DFT results

PBEsol run on omega-Ti, under uniaxial strain of -1.2% in the [1-100] direction (remark: doubtful: the average over energy may be far from the value at the Fermi level itself, and can even change the other way) finished: DOS within ~0.2 eV of E_F = 0.987 states/eV per atom